r2SCAN+rVV10 predicts that CH5MnO4P (Pnma, no. 62) has a nearest neighbours (H–O) of 0.97 Å, a nearest neighbours (H–C) of 1.09 Å, a nearest neighbours (P–O) of 1.51 Å and a nearest neighbours (Mn–O) of 2.11 Å.